Computed values

COOH adsorbed on Ir(111) with a precoverage of 2.9 CH2CHCH2 nm⁻², 1.03 nm² cell by rev-vdW-DF2 → minimum bond length from adsorbed-species oxygen to surface iridium 2.22 Å, minimum bond length from adsorbed-species carbon to surface iridium 1.97 Å, longest O-C bond length in the adsorbate 1.35 Å, internal O-H bond length of the adsorbate 0.98 Å